PET-MAD-S 1.6 (machine-learned potential) run on monoclinic ZnCd2Hg4STe6 (Cm) finished: transverse acoustic velocity v_T in polycrystalline form = 1.466 km s⁻¹, Θ_D (elastic) = 153.1 K
SevenNet-0+D3(BJ) (machine-learned potential) run on Rb6Te5Se (P31m) (remark: doubtful: it relaxed to a cell whose proportions differ from the given one's by over 8%) finished: transverse acoustic velocity v_T in polycrystalline form = 1.406 km s⁻¹, Θ_D (elastic) = 133.7 K
PET-OMAD-S (machine-learned potential) run on monoclinic Ta2Re3W2 (Cm) finished: transverse acoustic velocity v_T in polycrystalline form = 2.366 km s⁻¹, Θ_D (elastic) = 315.7 K
PET-OMAD-S (machine-learned potential) run on monoclinic NbMoAs3 (Cm) finished: transverse acoustic velocity v_T in polycrystalline form = 2.878 km s⁻¹, Θ_D (elastic) = 365.6 K
MACE-MPA-0 (machine-learned potential) run on Ca2YLu3O8 (Cm) finished: transverse acoustic velocity v_T in polycrystalline form = 2.743 km s⁻¹, Θ_D (elastic) = 382.2 K
MACE-MPA-0 (machine-learned potential) run on tetragonal Al4Si2SeS (I-4) finished: transverse acoustic velocity v_T in polycrystalline form = 3.217 km s⁻¹, Θ_D (elastic) = 380.6 K
PET-OMat-S (machine-learned potential) run on orthorhombic CdHg4Se3STe (C2221) finished: transverse acoustic velocity v_T in polycrystalline form = 1.386 km s⁻¹, Θ_D (elastic) = 147.7 K
PET-OMat-S (machine-learned potential) run on orthorhombic ZrNbFe2AsP (Pmn21) finished: transverse acoustic velocity v_T in polycrystalline form = 3.517 km s⁻¹, Θ_D (elastic) = 484.3 K
r²SCAN run on orthorhombic HfTa4Ti3Si4 (Amm2) finished: transverse acoustic velocity v_T in polycrystalline form = 3.640 km s⁻¹, Θ_D (elastic) = 475.1 K
PET-MAD-S 1.6 (machine-learned potential) run on triclinic Mg4ZnSSe4 (P1) finished: transverse acoustic velocity v_T in polycrystalline form = 2.428 km s⁻¹, Θ_D (elastic) = 277.8 K
WC run on hexagonal MgNi2Te3 (P6322) finished: transverse acoustic velocity v_T in polycrystalline form = 1.963 km s⁻¹, Θ_D (elastic) = 239.9 K
MACE-MPA-0 (machine-learned potential) run on trigonal La6Mn2InGaS14 (P3) (remark: not the ground state) finished: transverse acoustic velocity v_T in polycrystalline form = 2.276 km s⁻¹, Θ_D (elastic) = 262.8 K
PET-MAD-S 1.6 (machine-learned potential) run on cubic FrCsTeCl6 (F-43m) finished: transverse acoustic velocity v_T in polycrystalline form = 1.359 km s⁻¹, Θ_D (elastic) = 142.6 K
HISS run on rhombohedral Nb3V3CoRh (R3) finished: transverse acoustic velocity v_T in polycrystalline form = 3.474 km s⁻¹, Θ_D (elastic) = 473.3 K
MACE-MPA-0+D3(BJ) (machine-learned potential) run on Ba2SrIn2As3P (Cm) finished: transverse acoustic velocity v_T in polycrystalline form = 2.004 km s⁻¹, Θ_D (elastic) = 216.2 K
MACE-MPA-0 (machine-learned potential) run on orthorhombic LaY4Bi4Sb (Immm) finished: transverse acoustic velocity v_T in polycrystalline form = 2.011 km s⁻¹, Θ_D (elastic) = 208.2 K
r²SCAN run on orthorhombic Cd3HgSe2S2 (Amm2) finished: transverse acoustic velocity v_T in polycrystalline form = 1.633 km s⁻¹, Θ_D (elastic) = 182.1 K
MACE-MPA-0 (machine-learned potential) run on orthorhombic NiPd7Cu2 (Amm2) finished: transverse acoustic velocity v_T in polycrystalline form = 2.224 km s⁻¹, Θ_D (elastic) = 305.4 K
PET-OMAD-S (machine-learned potential) run on monoclinic Mg2Cd4SeS4Te (Cm) finished: transverse acoustic velocity v_T in polycrystalline form = 1.844 km s⁻¹, Θ_D (elastic) = 208.7 K
MACE-MPA-0 (machine-learned potential) run on monoclinic BaCuAgO2 (C2/c) finished: transverse acoustic velocity v_T in polycrystalline form = 1.595 km s⁻¹, Θ_D (elastic) = 203.0 K
PBEsol run on rhombohedral Nb4VSn2 (R-3m) finished: transverse acoustic velocity v_T in polycrystalline form = 2.771 km s⁻¹, Θ_D (elastic) = 352.7 K
PET-MAD-S 1.6 (machine-learned potential) run on cubic Ta3MoC4 (Pm-3m) finished: transverse acoustic velocity v_T in polycrystalline form = 3.308 km s⁻¹, Θ_D (elastic) = 494.6 K
MACE-MPA-0 (machine-learned potential) run on monoclinic CdTaNbO6 (Cm) finished: transverse acoustic velocity v_T in polycrystalline form = 2.598 km s⁻¹, Θ_D (elastic) = 359.7 K
EAM (force field) run on orthorhombic Co21NiPt2 (Immm) finished: transverse acoustic velocity v_T in polycrystalline form = 2.379 km s⁻¹, Θ_D (elastic) = 354.5 K
PET-OMat-S (machine-learned potential) run on Zr3Te2Se (Cmcm) finished: transverse acoustic velocity v_T in polycrystalline form = 2.711 km s⁻¹, Θ_D (elastic) = 316.1 K
r²SCAN run on monoclinic LaYTa2O8 (C2) finished: transverse acoustic velocity v_T in polycrystalline form = 2.998 km s⁻¹, Θ_D (elastic) = 423.5 K
PET-OMAD-S (machine-learned potential) run on Sc2HfZr3Al6 (Imm2) finished: transverse acoustic velocity v_T in polycrystalline form = 3.111 km s⁻¹, Θ_D (elastic) = 388.2 K
PET-OMat-S (machine-learned potential) run on monoclinic Nb3VB4 (Pc) finished: transverse acoustic velocity v_T in polycrystalline form = 5.233 km s⁻¹, Θ_D (elastic) = 773.1 K
PET-OMat-S (machine-learned potential) run on orthorhombic MoW3Pt8 (Immm) finished: transverse acoustic velocity v_T in polycrystalline form = 2.020 km s⁻¹, Θ_D (elastic) = 271.3 K
MACE-MPA-0 (machine-learned potential) run on monoclinic Sc5SiSeS4 (C2/m) finished: transverse acoustic velocity v_T in polycrystalline form = 3.821 km s⁻¹, Θ_D (elastic) = 462.0 K
MACE-MPA-0 (machine-learned potential) run on monoclinic NbVW2Ti4C8 (C2/m) finished: transverse acoustic velocity v_T in polycrystalline form = 4.771 km s⁻¹, Θ_D (elastic) = 727.4 K
PBEsol run on orthorhombic Ir3Ni (Pmmm) finished: transverse acoustic velocity v_T in polycrystalline form = 3.061 km s⁻¹, Θ_D (elastic) = 429.0 K